Crystal  Space group  System  Functional  Remark  Result
ordered Si2.5Ge0.5C2  P1  -  TPSS  -  DOS near EF (about ±0.4 eV) 0.110 states/eV per atom
CdAlGaSe4  I-4  -  PBEsol  -  S-wave velocity of the polycrystalline material 2.032 km/s; Debye temperature (elastic) 229.5 K
lanthanum aluminum oxide(100) slab  I4/mcm  film thickness 8.1 Å  PBEsol+D3  -  electron affinity 2.38 eV
WTi3C4  C2/m  -  rev-vdW-DF2  -  DOS near EF (about ±0.4 eV) 0.281 states/eV per atom
SnSSe  P2_1/m  sheet, 2-layer  r2SCAN+D3(BJ)  -  electron affinity 5.22 eV
titanium tungsten germanide Ti9WGe6  Amm2  V_Ti^{0} (site 1 of 4), pure-element reservoirs, 32-atom supercell  PBE  -  formation energy 2.53 eV
ordered Ga0.5Al0.5N(11-20) slab  P3m1  film thickness 9.4 Å  rev-vdW-DF2  doubtful: it includes the strain energy of another functional's geometry  specific surface energy 2.24 J/m²
TiGeSi  C2/c  (001) surface, 4.3 Å film  PBE  -  DOS near EF (about ±0.2 eV) 0.779 states/eV per atom
molybdenite (molybdenum(IV) sulfide)  P6_3/mmc  Fe_Mo, 1 of 8 replaced  LDA  doubtful: it includes the strain energy of another functional's geometry  substitution energy E_sub 2.90 eV
AlSc2N3  Immm  C substituting for N (site 2 of 2), 16.7% C  r2SCANh  doubtful  net μ_spin per cell 0.481 Bohr magnetons; largest atomic spin magnetic moment 0.152 Bohr magnetons
Y12O17Cl  P-1  -  PBE  -  cell parameter a 7.168 Å; lattice parameter b 7.201 Å; lattice parameter c 9.361 Å
chalcopyrite CdGeAs2  I-42d  Sn substituting for Ge, 1 in 8  HSE06@PBE  doubtful: a single step from semilocal orbitals may not be sound here  theoretical HOMO-LUMO gap 0.162 eV